First-principles data

Crystal & Case & Method & Remark & Result \\
\hline
gaseous Mo(NtBu)(NMe2)2 & name: (tert-butylimido)bis(dimethylamido)molybdenum & ωB97M-V without VV10//ωB97X-D3(BJ) & a ground state's spin is unsure & permanent dipole moment (PDM) 1.00 D \\
gaseous TiH2 & name: titanium dihydride & ωB97M-V without VV10//ωB97X-D3(BJ) & - & permanent dipole moment (PDM) 3.30 D \\
free pair of neutral titanium and vanadium atoms & lowest electronic state found, positive when V carries the partial positive charge & scalar-relativistic r2SCAN & - & μ at 0.5 Å separation 0.59 D; μ at 0.6 Å separation -1.55 D; μ at 0.7 Å separation -2.01 D; μ at 0.8 Å separation -0.30 D; μ at 0.9 Å separation 0.29 D; μ at 1 Å separation 0.27 D \\
free pair of neutral hafnium and platinum atoms & lowest electronic state found, positive when Pt carries the partial positive charge & scalar-relativistic r2SCAN & - & μ at 1 Å separation -4.45 D; μ at 1.1 Å separation -4.45 D; μ at 1.2 Å separation -4.39 D; μ at 1.3 Å separation -1.94 D; μ at 1.4 Å separation -2.09 D; μ at 1.5 Å separation -0.07 D \\
free pair of neutral aluminum and sulfur atoms & lowest electronic state found, positive when S carries the partial positive charge & scalar-relativistic r2SCAN & - & μ at 0.125 Å separation 1.80 D; μ at 0.15 Å separation 1.86 D; μ at 0.2 Å separation 2.02 D; μ at 0.25 Å separation 2.10 D; μ at 0.3 Å separation 0.38 D; μ at 0.35 Å separation 0.88 D \\
gaseous Ti(N(CH3)2)2(SiH3)Cp & - & ωB97X-D3(BJ) & - & electric dipole magnitude 3.33 D \\
gaseous Si(NH2)(OMe)3 & name: aminotrimethoxysilane & ωB97M-V without VV10//ωB97X-D3(BJ) & - & permanent dipole moment (PDM) 1.12 D \\
gaseous TeBr2 & - & PBE0-D3(BJ) & - & dipole moment of the molecule, μ 1.34 D; energy of the highest occupied molecular orbital -6.53 eV; calculated H-L gap 3.63 eV; zero-point energy (ZPE) 3.7 kJ mol⁻¹; standard entropy S° at 298 K 325 J/(mol K); harmonic wavenumber of the strongest infrared band 263 cm⁻¹ \\
gaseous Pt(allyl)2 & - & PBE0-D3(BJ) & - & dipole moment of the molecule, μ 0.32 D; energy of the highest occupied molecular orbital -6.08 eV; calculated H-L gap 5.79 eV; zero-point energy (ZPE) 373.3 kJ mol⁻¹; standard entropy S° at 298 K 364 J/(mol K); harmonic wavenumber of the strongest infrared band 543 cm⁻¹ \\
free pair of neutral argon and lead atoms & lowest electronic state found, positive when Pb carries the partial positive charge & scalar-relativistic r2SCAN & - & μ at 0.7 Å separation -2.09 D; μ at 0.8 Å separation -1.34 D; μ at 0.9 Å separation -1.42 D; μ at 1 Å separation -2.01 D; μ at 1.1 Å separation -2.82 D; μ at 1.2 Å separation -3.59 D \\
gaseous SiFBr2 & name: dibromofluorosilyl radical & ωB97M-V without VV10//ωB97X-D3(BJ) & - & permanent dipole moment (PDM) 0.84 D \\
gaseous In(OH2) & name: aquaindium & ωB97M-V without VV10//ωB97X-D3(BJ) & - & permanent dipole moment (PDM) 3.40 D \\
free pair of neutral hydrogen and lead atoms & lowest electronic state found, positive when Pb carries the partial positive charge & scalar-relativistic r2SCAN & - & μ at 0.7 Å separation -0.34 D; μ at 0.8 Å separation -0.47 D; μ at 0.9 Å separation -1.47 D; μ at 1 Å separation -1.48 D; μ at 1.1 Å separation -1.35 D; μ at 1.2 Å separation -1.12 D \\
gaseous B(GeH3)Cl2 & name: dichloro(germyl)borane & ωB97M-V without VV10//ωB97X-D3(BJ) & - & permanent dipole moment (PDM) 0.35 D \\
free pair of neutral lithium and tellurium atoms & lowest electronic state found, positive when Te carries the partial positive charge & scalar-relativistic r2SCAN & - & μ at 1.4 Å separation -2.89 D; μ at 1.5 Å separation -3.22 D; μ at 1.6 Å separation -3.52 D; μ at 1.8 Å separation -4.19 D; μ at 2 Å separation -5.63 D \\
gaseous Hf(C9H13)(C5H5)Cl2 (C9H13 has SMILES CCCCc1ccc[cH-]1) & from the crystal with space group Pna21, 4 formula units per primitive cell, hypothetical packing copied from the Zr analogue & rev-vdW-DF2 & - & magnitude of the molecular dipole 3.96 D; Hf-Cl bond length (avg.) 2.401 Å; Hf-C bond length (avg.) 2.507 Å \\